Computed values

Ca6NiO8 (Fm-3m) by DFT-r2SCAN → net magnetization 0.00 μB per atom
monoclinic Nd2CoAlO6 (No. 14) by r²SCAN+U (remark: 4f moments left out) → net magnetization 0.00 μB per atom
tetragonal CaBi (No. 123) by DFT-r2SCAN → net magnetization 0.00 μB per atom
monoclinic CuBr2 (No. 12) by r²SCAN+rVV10 → net magnetization 0.00 μB per atom